Calculated properties

tetragonal CuPdSi2Y (I-4m2) was studied in DFT (r2SCAN), where its shortest Si–Si bond length equals 2.33 Å, its shortest Cu–Si bond length equals 2.42 Å, its shortest Pd–Si bond length equals 2.42 Å and its shortest Y–Si bond length equals 3.08 Å. Within hybrid DFT (HSE06), monoclinic Ag4F8LiNa3 (C2/m) is found to have a calculated SOC-corrected band gap of 3.16 eV. Within DFT (r2SCAN), tetragonal Ba4In2O (I4_1/amd) is found to have a mean atomic volume of 33 Å^3/atom. Within DFT (r2SCAN), pyrochlore lanthanum hafnate (Fd-3m) is found to have a Vzz at the La nucleus of -16.1 ×10²¹ V/m², an asymmetry parameter of the electric field gradient at La of 0.00, a modulus of the lanthanum nuclear quadrupole coupling e²Qq/h of 80.4 MHz, a highest ν_NQR(La) of 17.2 MHz, a Vzz at the Hf nucleus of 25.1 ×10²¹ V/m² and an asymmetry parameter of the electric field gradient at Hf of 0.00. monoclinic F6KRb2Ru (C2/m) was studied in DFT (r2SCAN), where its electron m* (∥ b) equals 9.9 m₀ and its electron m* (∥ c) equals 19 m₀. rhombohedral CuRh2Sr3 (R-3c) was studied in DFT (r2SCAN), where its Vzz at the Sr nucleus equals 5.51 ×10²¹ V/m², its asymmetry parameter of the electric field gradient at Sr equals 0.10, its modulus of the strontium nuclear quadrupole coupling e²Qq/h equals 40.7 MHz, its highest ν_NQR(Sr) equals 6.77 MHz, its Vzz at the Rh nucleus equals -2.12 ×10²¹ V/m² and its asymmetry parameter of the electric field gradient at Rh equals 0.00. Within DFT (r2SCAN), Pb3Zn3WO6(PO4)2 (P321) is found to have a mean atoms-in-molecules (AIM) basin volume for Pb of 22.5 Å³, a mean atoms-in-molecules (AIM) basin volume for Zn of 10.1 Å³, a mean atoms-in-molecules (AIM) basin volume for W of 8.6 Å³, a mean atoms-in-molecules (AIM) basin volume for P of 2.9 Å³ and a mean atoms-in-molecules (AIM) basin volume for O of 14.6 Å³. Within DFT (r2SCAN), YSc2Rh4Zn (R-3m) is found to have an unscreened intraband plasma energy of 4.46 eV, a first (lowest) plasmon energy of 11.84 eV, a −ε′/ε″ (633 nm) of 0.21, a solar absorptivity of the opaque material of 42 %, a visible light transmission (VLT) through a 10 nm film of 36 % and a spectral width of the hyperbolic regime of 0.00 eV. Within DFT (r2SCAN), hexagonal CoGe2Hf6 (P-62m) is found to have a bulk modulus K of 139 GPa. triclinic C17H15BrO3S (P-1) was studied in r²SCAN+rVV10 shifted to the HSE06 gap, where its direct absorption onset at α = 1 μm⁻¹ equals 4.17 eV, its calculated offset of the absorption onset above the band gap equals 0.03 eV, its direct absorption onset at α = 10 μm⁻¹ equals 4.28 eV, its α_dir(589 nm) equals 0.00 per μm and its photovoltaic efficiency limit of a 0.5 μm film from direct optical transitions equals 0.0 %. Zr3Au4Ga2 (C2/m) was studied in DFT (r2SCAN), where its Zr 4d orbital occupancy per atom equals 3.1, its Zr 4d-band center vs. EF (occupied states) equals -2.44 eV, its Au 5d orbital occupancy per atom equals 9.5, its Au 5d-band center vs. EF (occupied states) equals -5.37 eV, its Ga 4s orbital occupancy per atom equals 1.3 and its Ga 4s-band center vs. EF (occupied states) equals -7.15 eV. monoclinic Cl6ThTl2 (P2_1/c) was studied in r²SCAN+rVV10, where its Tl 6s orbital occupancy per atom equals 2.0, its barycentre of the filled part of the Tl 6s band referenced to the valence band edge Ev equals -2.61 eV, its Tl 6p orbital occupancy per atom equals 0.7, its Th 6d orbital occupancy per atom equals 2.1, its Th 5f orbital occupancy per atom equals 0.6 and its barycentre of the filled part of the Th 5f band referenced to the valence band edge Ev equals -1.23 eV.